DFT results

monoclinic ordered Si0.5Ge2.5N4 (Pm), ε_biax = +0.75% in the (010) plane
functional: BLYP
remark: doubtful
hole mass (harmonic mean over directions): 3.954 m_e

monoclinic ordered NiGe0.25Si0.75 (Pm), +0.75% uniaxial deformation along [001]
functional: LDA
lattice constant a: 5.086 Å
lattice constant b: 3.353 Å
lattice constant c: 5.563 Å
density: 6.855 g/cm³
mean distance to the nearest neighbour: 2.256 Å
shortest distance from Ni to its first shell of neighbours: 2.235 Å